[r²SCAN] Ni2Al3 (No. 164), interstitial B, alternative low-energy site, B coordinated by 3 Ni and 4 Al, host Al displaced off lattice sites, 1.22 Å from the nearest ideal Al site: nearest B–Ni separation = 2.09 Å, nearest B–Al separation = 2.18 Å